Simulation summary

## bare Ru(0001), reaction Ir(acac)3 → Ir(acac)2* + acac* (Ir(acac)3 = tris(acetylacetonato)iridium), 1.57 nm² cell
RPBE//r2SCAN+rVV10 results
remark: r2SCAN+rVV10 missed its lab check on barriers
ΔETS (vs. separated reactants): 2.51 eV

## Si0.5Ge0.5(100) with Si-OH and Ge-H on every dimer, zigzagging between the two sides of the row, reaction O-[C3H9Si]* + Ru(EtCp)2 → O-Ru(EtCp)* + [C3H9Si]EtCp (Ru(EtCp)2 = bis(ethylcyclopentadienyl)ruthenium) at a full inhibitor layer of (dimethylamino)trimethylsilane (bound by SiMe3(NMe2) + H* → SiC3H9* + C2H7N; 3.3 per nm²), in-plane cell area 1.22 nm², pressure of the gas 10 Pa
transition-state theory on rev-vdW-DF2//r2SCAN+rVV10 results
remark: not checked against measurements; from a constrained structure, not a true saddle; one random arrangement of the alloy; the final products' energy is unknown; with estimated vibrations
lg(r_net / s⁻¹) per site, competing pathways excluded, T = 150 °C: -74.5
lg(r_net / s⁻¹) per site, competing pathways excluded, T = 250 °C: -60.4
lg(r_net / s⁻¹) per site, competing pathways excluded, T = 350 °C: -50.8

## Si(100)-(2×1) with two H per dimer, one on each dimer atom, reaction SnCl4 → SnCl3* + Cl*, in-plane cell area 1.18 nm², pressure of the gas 10 Pa
transition-state theory on r2SCAN+rVV10 results
remark: this method missed its lab check on sticking probabilities; an approximate top, which may be no true saddle; with estimated vibrations
log10 of the forward prefactor in s⁻¹ at 250 °C, with the adsorbed state as the initial state: 12.8
base-10 logarithm of the unimolecular rate constant from the adsorbed state in s⁻¹ at 250 °C: -0.1

## amorphous SiO2 surface with an OH density of 4.1 nm⁻², MoO2Cl2 adsorbed on a full inhibitor layer of (dimethylamino)dimethyl(3,3,3-trifluoropropyl)silane (bound by SiMe2(C2H4CF3)(NMe2) + H* → SiC5H10F3* + C2H7N; 2.1 per nm²), less one molecule per cell,, slab cell with a surface area of 1.45 nm²
r2SCAN+rVV10 results
remark: one patch of a glass that a learned potential made; the slab has a lower form
minimum O(molecule)–H(surface) distance: 1.87 Å
minimum Mo(molecule)–O(surface) distance: 2.54 Å
vertical position of the precursor's Mo atom relative to the topmost non-hydrogen atom of the unperturbed layer, positive above: -3.0 Å
net molecular charge in the adsorbed state (Bader partitioning): -0.02 e